Fe2CaS4 (I422) by r2SCAN → total magnetic moment per atom 0.00 Bohr magnetons per atom
BiNaF6 (R-3) by r²SCAN+rVV10 → total magnetic moment per atom 0.00 Bohr magnetons per atom
BiTeCl (P63mc) by HSE06+D3 → total magnetic moment per atom 0.00 Bohr magnetons per atom
LiNaSiO3 (Pna21) by r2SCAN → total magnetic moment per atom 0.00 Bohr magnetons per atom
MgGeO4H2 (Pm) by r²SCAN+rVV10 → total magnetic moment per atom 0.00 Bohr magnetons per atom
ZnPtTi6N2 (Fm-3m) by r2SCAN → total magnetic moment per atom 0.10 Bohr magnetons per atom
MoSb2O6 (P-1) by r²SCANh → total magnetic moment per atom 0.00 Bohr magnetons per atom
FeZnO3 (R3) by r²SCAN+U → total magnetic moment per atom 0.80 Bohr magnetons per atom
MgSnO4H2 (P1) by r²SCAN+rVV10 → total magnetic moment per atom 0.00 Bohr magnetons per atom
chalcopyrite SnCdP2 by r²SCANh → total magnetic moment per atom 0.00 Bohr magnetons per atom
RhMnSrO6 (P312) by r²SCAN+U → total magnetic moment per atom 0.00 Bohr magnetons per atom
TlMn2SbTe (I4mm) by HSE06 → total magnetic moment per atom 0.00 Bohr magnetons per atom